{"formula": "CdI2", "case": "free-standing 2D crystal, ε_biax = -2% in plane", "xc": "SevenNet-0 (machine-learned potential)", "elastic strain energy [meV/atom]": 4.172, "mean in-plane 2D stress (positive = tensile) [N/m]": -0.644}
{"formula": "LuScO2Br2", "sg": "P4mm", "case": "under biaxial strain of -3.6% in the (001) plane, other dimensions fixed", "xc": "SevenNet-l3i5+D3(BJ) (machine-learned potential)", "elastic strain energy [meV/atom]": 32.66, "average in-plane stress (tensile positive) [GPa]": -8.353}
{"formula": "ScInO3", "sg": "R3c", "case": "+0.5% biaxial strain in the (10-10) plane", "xc": "PBEsol", "elastic strain energy [meV/atom]": 0.486, "average in-plane stress (tensile positive) [GPa]": 1.264}
{"formula": "Ti6ZnSn", "sg": "P-6m2", "case": "under biaxial strain of +1% in the (11-20) plane", "xc": "PET-OMAD-S (machine-learned potential)", "elastic strain energy [meV/atom]": 1.771, "average in-plane stress (tensile positive) [GPa]": 1.568}
{"formula": "VS2", "case": "free-standing 2D crystal, +3% in-plane uniaxial strain perpendicular to the shortest lattice vector, other dimensions fixed", "xc": "PBEsol", "remark": "doubtful", "elastic strain energy [meV/atom]": 7.810}
{"formula": "TiTa2Si6", "sg": "C222", "case": "uniaxial [010] strain of -2%", "xc": "PET-MAD-S 1.6 (machine-learned potential)", "elastic strain energy [meV/atom]": 5.568, "applied uniaxial stress (σ > 0 for tension) [GPa]": -6.558}
{"formula": "hexagonal ZnSe", "case": "under biaxial strain of -2.4% in the (10-10) plane", "xc": "PET-OMAD-S (machine-learned potential)", "elastic strain energy [meV/atom]": 9.364, "average in-plane stress (tensile positive) [GPa]": -2.795}
{"formula": "Na2CO3", "sg": "C2/m", "case": "under biaxial strain of +0.75% in the (001) plane", "xc": "PBE", "elastic strain energy [meV/atom]": 0.341, "average in-plane stress (tensile positive) [GPa]": 0.807}
{"formula": "1T-HfS2", "sg": "P-3m1", "case": "-2% biaxial strain in the (0001) plane", "xc": "PBE+D3(BJ)", "elastic strain energy [meV/atom]": 10.51, "average in-plane stress (tensile positive) [GPa]": -3.670}
{"formula": "RhSi", "sg": "P21/c", "case": "-3.6% uniaxial strain along [001]", "xc": "PET-OMAD-S (machine-learned potential)", "elastic strain energy [meV/atom]": 10.99, "applied uniaxial stress (σ > 0 for tension) [GPa]": -7.780}
{"formula": "ZnCdTe2", "sg": "P-4m2", "case": "+1.2% biaxial strain in the (001) plane", "xc": "LDA", "elastic strain energy [meV/atom]": 1.325, "average in-plane stress (tensile positive) [GPa]": 0.645}
{"formula": "NaSrP", "sg": "P-62m", "case": "under biaxial strain of -0.5% in the (0001) plane", "xc": "PET-MAD-S 1.6 (machine-learned potential)", "elastic strain energy [meV/atom]": 0.332, "average in-plane stress (tensile positive) [GPa]": -0.423}